{"formula": "Zr2TiNi", "sg": "#99", "xc": "MACE-MPA-0 (machine-learned potential)", "energy of formation [eV per atom]": -0.2}
{"formula": "Ge5SSeTe3", "sg": "#8", "case": "+2% (001) biaxial strain", "xc": "DFT (PBEsol)", "lowest optical phonon at the zone centre (negative if imaginary) [cm⁻¹]": 37.04}
{"formula": "2H-SiC", "sg": "#186", "case": "strained +4.5% in shear between [1-100] and [11-20]", "xc": "TM", "energy relative to the unstrained cell [meV/atom]": 12.81, "shear stress [GPa]": 8.886}
{"formula": "Lu10CuAu", "sg": "#139", "case": "uniaxially strained by +2.4% along [001]", "xc": "HSE06 hybrid DFT", "volume [Å³ per atom]": 28}